Simulation summary

Tersoff (force field) predicts that Ge5Si (Imm2) (-0.75% biaxial strain in the (001) plane) has a lowest ω_opt(Γ) (< 0 if imaginary) of 135.1 cm⁻¹.